Computed values

FeNb2O6 [C2/m], (010) surface, 3.7 Å film
functional: HSEsol
electron affinity: 3.42 eV

Sc-Rh-Al-Sn compound Sc₃RhAl₃Sn₂ [#189]
functional: optB86b-vdW
remark: doubtful
density of states within about 0.2 eV of the Fermi level: 0.314 states/eV per atom

Sr-Mg-La compound Sr₄Mg₅La [#123], (110) slab, 11.5-Å-thick slab
functional: DFT-HSE06
theoretical band gap: 0.00 eV

zirconium niobium telluride (Zr₂NbTe₆) [#12], 2D sheet, 1L
functional: HISS
density of states within about 0.2 eV of the Fermi level: 0.350 states/eV per atom

barium manganese cobalt phosphide (BaMnCoP₂) [#119]
functional: DFT-PBEsol
density of states within about 0.2 eV of the Fermi level: 0.542 states/eV per atom
shear modulus (Hill average): 60.80 GPa
Young's modulus (Hill average): 150.9 GPa
elastic constant C11: 200.9 GPa
elastic constant C12: 65.93 GPa
elastic constant C13: 62.62 GPa

Cu₂AsCl [#156], (112̄0) slab, 6.6-Å-thick slab
functional: PET-OMat-S (machine-learned potential)
surface energy: -0.04 J/m²

Mn6BGe2 [P-62m]
functional: DFT (LDA)
density of states within about 0.4 eV of the Fermi level: 1.168 states/eV per atom
spin polarisation near the Fermi level: 4.83 %
largest spin moment on one atom: 2.584 μB

Co-Ag-Zn compound CoAg₃Zn₄ [#123], (110) slab, 6.0-Å-thick slab
functional: PBEsol+DMFT
largest lasting moment of a d shell in the paramagnet: 0.713 μB
largest instantaneous moment of a d shell: 1.430 μB
mass enhancement of the quasiparticles: 1.829

Ru-Cu-Al compound Ru₂CuAl₃, (010)-oriented slab, parent-cubic {110} orientation, with a thickness of about 12 Å
functional: HISS
work function: 4.77 eV

Ru2Al11Pb [P1], far pair
functional: PET-OMat-S (machine-learned potential)
interaction energy of the pair (negative for attraction): -0.069 eV

scandium silver zirconium selenide (ScAgZrSe₄) [#74], Al_{Sc}, substituted fraction x = 1/4
functional: DD-RSH-CAM
theoretical widest gap near the Fermi level: 1.218 eV
theoretical gap between filled and empty levels: 1.218 eV

BaGeP₂ [#122], (110) slab, 20.3-Å-thick slab
functional: DFT (LDA)
electron affinity: 3.25 eV